{"compound": "monoclinic Ba₇SrZn₄S₁₂", "space_group": "Pm, no. 6", "method": "PBE", "average distance from Sr to its 7 nearest neighbors [angstrom]": 3.136, "average distance from Ba to its 7 nearest neighbors [angstrom]": 3.234}